Calculated properties

HSE06 ΔSCF on r²SCAN+rVV10 geometries predicts that a surface Ga atom (bonded to 4 O; 0.7 Å below the adsorbate-free surface's top heavy atom) beside reacted H2 (split into H (on Ga) and H (on O)) on adsorbate-free β-Ga2O3(010) (θ = 0.73 nm⁻²) (remark: its lab check passed, but had no case like this; the surface is metastable, as it has a lower form; other products may be lower) has a core-level Ga 2p3/2 binding-energy shift (relative to the substrate's own line) of 0.95 eV.